| Formula | Case | Theory | Remark | Result |
|---|---|---|---|---|
| wurtzite Al₀.₆₇Sc₀.₃₃N in which Si replaces 8.33% of the cations and C replaces 8.33% of the anions | unstressed single-domain crystal, disorder represented by a single Al₂₈Sc₁₆Si₄C₄N₄₄ quasirandom cell | r2SCAN | not checked against measurements | piezoelectric modulus e33 2.69 C m⁻²; piezoelectric modulus e31 -0.76 C m⁻²; piezoelectric modulus e15 -0.21 C m⁻²; clamped-film piezoelectric coefficient e31,f -2.38 C m⁻² |
| dissociation of adsorbed SiBrCl₃ into SiCl₃* and Br* on Si-terminated Mo₃Si(110) | - | rev-vdW-DF2 | this method missed its lab check; DFT didn't follow the whole path | apparent activation barrier, referenced to the gas-phase reactant -0.34 eV |
| first intermediate in the aqueous cleavage of the Si-N bond of Si(OSi(OH)3)(OH)2-NHSiH3 (a cluster model of nitride with silica on it) by OH⁻ | 3 further explicit waters, etchant at 1 mol/L, associative path; at this point: adduct | B3LYP-D4/C-PCM | - | internuclear distance of the scissile Si–N bond to the leaving group 1.760 Å |
| InGaZnO₄ in the amorphous phase | O atom (of a hydroxyl; neighbours Ga at 2.01 Å (which has 5 O), In at 2.18 Å (4 O); H at 0.986 Å; 0.99 Å from the defect) at interstitial H (charge -1; as a hydroxyl; nearest metals Zn at 2.3 Å, Ga at 2.3 Å, In at 2.6 Å, Ga at 2.7 Å and Ga at 3.2 Å) | r2SCAN ΔSCF | a learned potential made the glass; it may ionize in a larger cell; metals trap two of the electrons, and in HSE06 such forms are almost never as stable as charge +1; includes a lasting rearrangement of the glass; without the cell's charged background, about 0.2 eV higher per unit of positive charge | ΔBE(O 1s) relative to the O mean in the defect-free film 0.87 eV |